Within PBE+D3(BJ), HfS2 [P63/mmc] is found to have an atomic volume of 21.4 A^3/atom. N2TiW [P-6m2] was studied in PET-OMAD-S (machine-learned potential), where its atomic volume equals 9.8 A^3/atom. Within vdW-DF-cx, a sheet of SnO (remark: without LO-TO splitting) is found to have a highest optical phonon frequency at Γ of 585 cm⁻¹. S3SeSn2 [P3m1] was studied in LDA, where its computed electronic band gap equals 0.46 eV.